Simulation summary

A C atom (bonded to 3 H and C) of intact adsorbed EtSH on bare monoclinic ZrO2(-111) (coverage 0.75 per nm²) was studied in PBEsol ΔSCF on r2SCAN+rVV10 geometries (remark: its lab check passed, but had no case like this), where its C 1s core ionization energy (relative to the vacuum level of the surface with no adsorbate, calibrated using one experimental peak) equals 290.12 eV.